[HSEsol] SnAu₂Ba₂ (Immm): theoretical band gap = 0.0 eV
[DFT (PBEsol)] MnRh3Ga2 (P-3m1), (11-20) surface, 4.2 Å film: surface energy = 2.0 J/m²
[AM05] ordered GaAs₀.₈Sb₀.₂ (Cm), substitutional Al impurity at the Ga site (Al(Ga)) (site 2 of 5), 1 in 15: theoretical gap between filled and empty levels = 0.015 eV
[r2SCAN+rVV10] MnK₂I₅(100) surface (I4mm), 4.2 Å film: magnetic moment = 0.5 μB per atom
[r2SCAN meta-GGA] Al₅Co₄V(101) surface (P4/mmm), 8.3 Å film (remark: doubtful): magnetic moment = 0.4 μB per atom
[BEEF-vdW] Cu₂Au₇ (P6̄2m), substitutional Li impurity at the Au site (Li(Au)) (12-fold site), 1 in 21 (remark: doubtful): density of states within about 0.4 eV of the Fermi level = 0.302 states/eV per atom
[r2SCAN meta-GGA] Mo₂Ge₃(001) surface (C2/m), 8.0 Å film: surface energy = 1.6 J/m²
[TASK] ordered Hf₀.₂₅Zr₀.₇₅SeH₂ (R3m) (remark: doubtful): electron effective mass = 0.50 electron masses
[r2SCAN meta-GGA] Al₂CoPt₆ (Fmmm): magnetic moment = 0.3 μB per atom
[r2SCAN+SOC] Pd₅La₂Ge₂ (P4/mmm), neutral Pd vacancy (V(Pd)) (14-fold site), 36-atom cell, from the pure elements (remark: doubtful: it includes the strain energy of another functional's geometry): formation energy = 1.7 eV
[r2SCAN meta-GGA] MnMg₂Se₃ (Cm), neutral Se vacancy (V(Se)) (next to 2 Mg and 2 Mn), 30-atom cell (remark: not the ground state): theoretical widest gap near the Fermi level = 1.574 eV, theoretical gap between filled and empty levels = 1.574 eV
[DFT-LDA] Ti3InS6 (R-3), neutral Ti vacancy (site 1 of 2), 40-atom cell, from the pure elements (remark: doubtful: it includes the strain energy of another functional's geometry): formation energy = 5.4 eV
[PET-OMat-S (machine-learned potential)] ordered MoVS₃.₅Te₀.₅ (P3m1), neutral S vacancy (Vac(S)) (site 6 of 7), 36-atom cell, from the pure elements (remark: doubtful: it includes the strain energy of another functional's geometry): formation energy = 1.4 eV
[DFT (PBEsol)] WNbLiO₆(100) surface (P4̄2₁m), 4.7 Å film: theoretical smallest direct gap = 3.664 eV
[sX-LDA] Al₂GaN₃(101̄0) surface (P31m), 4.7 Å film: ionization energy = 6.1 eV
[HSE06 hybrid DFT] MoSc₃N₄ (P2/c): density of states within about 0.4 eV of the Fermi level = 0.123 states/eV per atom
[SevenNet-0 (machine-learned potential)] Ni₄Fe₅Mn (Pmmm): bulk modulus = 172 GPa
[LAK] MgHN (Ama2), (110) surface, 5.3 Å film (remark: doubtful: it includes the strain energy of another functional's geometry): surface energy = 1.1 J/m²
[HSE06 hybrid DFT] CsLuTe2 (R-3m), (11-20) surface, 8.8 Å film: surface energy = 0.3 J/m²
[r2SCAN meta-GGA] ZnHg₂O₃(100) surface (Cmc2₁), 15.8 Å film: surface energy = 0.5 J/m²
[DFT-LDA] MgCdZnSe3 (P3m1), neutral Zn vacancy, 54-atom cell (remark: doubtful: the moment doesn't fit the electron count, so bands are partly filled on this k-mesh): net spin moment of the cell = 0.871 μB, largest spin moment on one atom = 0.174 μB
[r2SCAN+SOC] Hf2CN (P4/nmm), (110) surface, 9.1 Å film (remark: doubtful: it includes the strain energy of another functional's geometry): surface energy = 1.7 J/m²
[r2SCAN meta-GGA] Rh₂CuO₄ (Fd3̄m), substitutional S impurity at the O site (S(O)), 1 in 16 (remark: doubtful: the cells may differ in a second way, such as a distortion that only some of them made, so their differences needn't come from the stated change): density of states within about 0.4 eV of the Fermi level = 0.641 states/eV per atom, spin polarisation near the Fermi level = -37.45 %
[DFT (PBEsol)] AlNiScN(100) surface (P4/nmm), 8.3 Å film: work function = 3.7 eV
[DFT-LDA] Al₂Ag₂Sr(100) surface (I4/mmm), 6.5 Å film: work function = 3.6 eV
[vdW-DF] GaIn₆As₇ (P1), substitutional Te impurity at the As site (Te(As)) (site 3 of 4), 1 in 14 (remark: doubtful: it includes the strain energy of another functional's geometry): substitution energy = 0.1 eV
[DFT-LDA] PbBrI (Pnma), In substituting for Pb, 1 in 8 (remark: doubtful: the moment doesn't fit the electron count, so bands are partly filled on this k-mesh): net spin moment of the cell = 0.818 μB, largest spin moment on one atom = 0.236 μB
[DFT (PBEsol)] GaCsBr₄ (Pnma): formation energy = -1.4 eV per atom
[vdW-DF-cx] Bi₄Rh (C2/m), neutral Rh vacancy (V(Rh)), 30-atom cell: density of states within about 0.4 eV of the Fermi level = 0.551 states/eV per atom
[r2SCAN+SOC] NbTi₂HfN₄ (Cmmm), substitutional S impurity at the N site (S(N)) (next to 2 Hf, 2 Nb and 2 Ti), 1 in 16: density of states within about 0.4 eV of the Fermi level = 0.362 states/eV per atom
[vdW-DF2] Pt₁₄FeTa (P4/mmm), neutral interstitial O atom (Oᵢ), 32-atom cell, from the pure elements (remark: doubtful: it includes the strain energy of another functional's geometry): formation energy = 3.6 eV
[HSE06 hybrid DFT] VTiO₄(001) surface (Pmma), 9.4 Å film: largest spin moment on one atom = 0.868 μB